Simulation summary

Task: estimate the TASK on r²SCAN+rVV10 geometries result for an MFM capacitor at V = 0 (film: Pca21 Hf0.5Zr0.5O2 (001), both electrodes: RuO2 (100) with O termination) (8 cation planes thick, ordered alloy, rutile RuO2 strained to fit the film, abrupt single-domain model, polarization counted from cubic fluorite, with 1/2 O added for each outermost cation at its top interface, polarized toward the top interface) (remark: not checked against measurements; sensitive to spin in the reference capacitor; the reference film became distorted at an interface).
Answer: Δ(E_CBM − EF) at the top interface relative to the stoichiometric termination 2.15 eV